Formula  Space group  Case  Method  Remark  Surface formation energy [J/m^2]  measured
(100)-oriented In<sub>3</sub>Pd<sub>2</sub>Mg<sub>2</sub> surface  C2/m  9.1 Å thick film  SCAN+rVV10  doubtful: it includes the strain energy of another functional's geometry  1.05  -
(110)-oriented AlOsMoLi surface  F-43m  10.6 Å thick film  optB86b-vdW  doubtful: it includes the strain energy of another functional's geometry  2.53  -
Ag2HgSiSe3Te  Cm  (010) surface, 12.5 Å film  r2SCAN  -  0.27  -
Al₂NiTb  Cmcm  (001)-oriented surface, 6.8 Å thick film  PET-OMat-S (machine-learned potential)  -  1.58  -
(110)-oriented GaAu<sub>2</sub>Mn surface  Fm-3m  8.9 Å thick film  LDA  doubtful: it includes the strain energy of another functional's geometry  1.23  -
(11-20)-oriented hcp gold surface  -  8.6 Å thick film  PBEsol  doubtful  1.10  Au (Fm-3m): mean surface energy 1.35 J/m² (solid-vapor interface)
(100)-oriented GaPtSi surface  P4/nmm  10.3 Å thick film  PET-OMat-S (machine-learned potential)  -  0.94  -
(100)-oriented GaAgSc surface  Immm  8.9 Å thick film  r2SCAN  -  1.44  -
(100)-oriented Ni<sub>4</sub>Pd surface  C2/m  10.8 Å thick film  PBEsol  -  2.28  -
(010)-oriented Sn<sub>3</sub>Pd<sub>2</sub>RhYLa<sub>2</sub> surface  Amm2  19.6 Å thick film  HSE06  doubtful: it includes the strain energy of another functional's geometry  1.12  -
(10-10)-oriented Ag<sub>2</sub>RhMg<sub>3</sub> surface  P-3m1  11.8 Å thick film  MACE-MPA-0 (machine-learned potential)  -  1.09  -
(100)-oriented Na<sub>2</sub>FrSbS<sub>4</sub> surface  I-42m  7.3 Å thick film  HSE06  -  0.20  -
(010)-oriented CuAl surface  P2<sub>1</sub>/m  11.9 Å thick film  MS-PBEl  doubtful: it includes the strain energy of another functional's geometry  1.42  -
TiPd7  I4/mmm  (100) surface, 3.9 Å film  HSE06  doubtful: it includes the strain energy of another functional's geometry  1.54  -
(001)-oriented ReTl<sub>2</sub>Cl<sub>2</sub>Br<sub>4</sub> surface  C2/m  11.8 Å thick film  optB88-vdW  not the ground state; doubtful: it includes the strain energy of another functional's geometry  0.21  -
(100)-oriented Nb<sub>2</sub>HfSi<sub>2</sub> surface  P4/mbm  3.4 Å thick film  r2SCAN  -  2.81  -
(001)-oriented IrTa surface  Pmma  9.6 Å thick film  r2SCAN  -  2.46  -
(010)-oriented V<sub>5</sub>TaC<sub>6</sub> surface  C2/m  4.4 Å thick film  r²SCAN+D3(BJ)  -  3.82  -
(010)-oriented NiTi<sub>2</sub>As surface  P2<sub>1</sub>/m  7.1 Å thick film  LDA  doubtful: it includes the strain energy of another functional's geometry  2.18  -
(100)-oriented SnHf<sub>8</sub> surface  I4/mmm  4.7 Å thick film  r2SCAN  doubtful: it includes the strain energy of another functional's geometry  2.10  -
(100)-oriented ZnPdLaGe<sub>2</sub> surface  I-4m2  6.3 Å thick film  PBEsol  doubtful: the cell's symmetry or starting geometry may have kept it from a lower structure  1.38  -
(110)-oriented Pd<sub>5</sub>Fe<sub>3</sub> surface  P4/mmm  3.8 Å thick film  PBEsol+SOC  -  2.07  -
NbVSi  Pnma  (001) surface, 15.7 Å film  PET-OMat-S (machine-learned potential)  -  2.66  -
(010)-oriented ordered MoSi<sub>1.5</sub>Ge<sub>0.5</sub> surface  Amm2  9.1 Å thick film  PBEsol  -  2.27  -
(10-10)-oriented InAu<sub>3</sub>Sc<sub>2</sub> surface  P-3m1  8.2 Å thick film  r²SCAN+SOC  doubtful: it includes the strain energy of another functional's geometry  1.17  -
(110)-oriented AgAuYCa surface  F-43m  7.6 Å thick film  vdW-DF-C09  doubtful: it includes the strain energy of another functional's geometry  1.20  -
(11-20)-oriented Al<sub>2</sub>In<sub>2</sub>AsSb<sub>3</sub> surface  P3m1  11.0 Å thick film  LDA  doubtful: it includes the strain energy of another functional's geometry  0.57  -
(0001)-oriented Al<sub>2</sub>CoFe<sub>4</sub> surface  R-3m  5.8 Å thick film  PBEsol  -  3.17  -
(110)-oriented Al<sub>3</sub>Cu<sub>4</sub>W surface  P4/mmm  3.9 Å thick film  PET-OMat-S (machine-learned potential)  -  1.35  -
(010)-oriented Sn<sub>2</sub>PtLa<sub>2</sub> surface  C2/m  4.6 Å thick film  HSE06  doubtful: it includes the strain energy of another functional's geometry  1.09  -
KTlSe3  Cmc21  (110) surface, 6.0 Å film  HSE06  -  0.12  -
(10-10)-oriented Rh<sub>2</sub>Sr surface  P6<sub>3</sub>/mmc  9.3 Å thick film  r²SCAN+SOC  doubtful: it includes the strain energy of another functional's geometry  1.12  -